Simulation summary

When Ag1 Sc1 Y1 (I4mm) is calculated with SevenNet-l3i5 (machine-learned potential), the Hill-averaged shear modulus GH is 18.00 GPa, the isotropic Young's modulus in the Voigt–Reuss–Hill (VRH) scheme is 47.44 GPa, the C11 is 63.00 GPa, the C12 is 26.90 GPa, the C13 is 37.15 GPa and the C33 is 64.73 GPa.

We ran r²SCAN+SOC on Ba1 Cu1 O2 Se1 Sr1 (I4/mmm) and found that its V/N is 19.0 Å3/atom.

When Al1 Cu2 Sc3 (P4/mmm) is calculated with HSE06, the electronic density of states near the Fermi level (within about 0.2 eV) is 0.491 states/eV per atom.

We ran LDA on Br5 Cl1 In1 Li2 Rb1 (P1) (under an applied pressure of 2 GPa) and found that its calculated Eg^dir is 2.849 eV.